DFT results

- MgAuF5 (space group P-1), neutral Au vacancy, 28-atom cell: DSH (remark: doubtful) theoretical maximum gap around the Fermi energy 5.882 eV
- CdTe (space group P4₂/mnm), As_Te defect, 1 out of 16: DFT-HSE06 theoretical maximum gap around the Fermi energy 1.496 eV, theoretical occupied-unoccupied gap 0.000 eV [experiment: undoped CdTe (phase not stated): band gap 1.5 eV (unstressed)]
- pyrite-type GeN₂, Ga_N defect, 1 out of 16: DFT-HSE06 theoretical maximum gap around the Fermi energy 1.054 eV, theoretical occupied-unoccupied gap 0.000 eV
- NaAl₁₁N₁₂ (space group P1), intermediate pair configuration: HISS theoretical maximum gap around the Fermi energy 3.120 eV, theoretical occupied-unoccupied gap 1.645 eV, total spin magnetic moment of the cell 4 μ_B, largest local spin magnetic moment μ_spin 0.666 μ_B
- CdZnTe₂ (space group P-4m2): r2SCANh theoretical maximum gap around the Fermi energy 1.903 eV, theoretical occupied-unoccupied gap 1.903 eV
- Cs₃MnO₃ (space group P1), Rb_Cs defect (5-fold site), 1 out of 12: HISS theoretical maximum gap around the Fermi energy 3.872 eV, theoretical occupied-unoccupied gap 3.872 eV, total spin magnetic moment of the cell 0.000 μ_B, largest local spin magnetic moment μ_spin 3.324 μ_B
- K₃SiTe₃ (space group C2/m), V_Si⁰ defect, 28-atom supercell: DD-RSH-CAM theoretical maximum gap around the Fermi energy 2.156 eV, theoretical occupied-unoccupied gap 2.156 eV
- CdZn3Te4 (space group P-4m2), Sb substituting for Te (next to 2 Cd and 2 Zn), 1 in 16: DFT-HSE06 theoretical maximum gap around the Fermi energy 1.502 eV, theoretical occupied-unoccupied gap 0.000 eV
- InAl5P2As4 (space group P1), neutral As vacancy (site 3 of 4), 24-atom cell: r2SCAN+D3(BJ)-ATM theoretical maximum gap around the Fermi energy 0.702 eV, theoretical occupied-unoccupied gap 0.000 eV
- Ga₂Al₄N₃P₃ (space group Cm): r2SCAN+D4 theoretical maximum gap around the Fermi energy 0.612 eV, theoretical occupied-unoccupied gap 0.612 eV
- W₄MoS₁₀ (space group R3m), V_S⁰ defect (site 6 of 10), 45-atom supercell: HSE06+D3(BJ) (remark: doubtful) theoretical maximum gap around the Fermi energy 0.561 eV
- Cd₃Zn₅S₅Se₃ (space group Pm), Mg_Zn defect (site 3 of 5), 1 out of 10: DFT-PBEsol theoretical maximum gap around the Fermi energy 1.060 eV, theoretical occupied-unoccupied gap 1.060 eV
- Li₂TiN₂ (space group P-3m1): optB88-vdW theoretical maximum gap around the Fermi energy 0.904 eV, theoretical occupied-unoccupied gap 0.904 eV
- CsK₂InCl₆ (space group R3), Sr_K defect (site 2 of 2), 1 out of 6: DD-r2SCANH (remark: doubtful) theoretical maximum gap around the Fermi energy 3.593 eV
- Ba₃Sb₂P (space group P-62m), Sn_Sb defect, Sn doping level: 8.33%: mBEEF theoretical maximum gap around the Fermi energy 0.269 eV, theoretical occupied-unoccupied gap 0.000 eV
- In3Ga2P4As (space group I-4m2), Sn substituting for In (next to 2 As and 2 P), 1 in 9: PBEsol+D3(BJ) theoretical maximum gap around the Fermi energy 0.410 eV, theoretical occupied-unoccupied gap 0.000 eV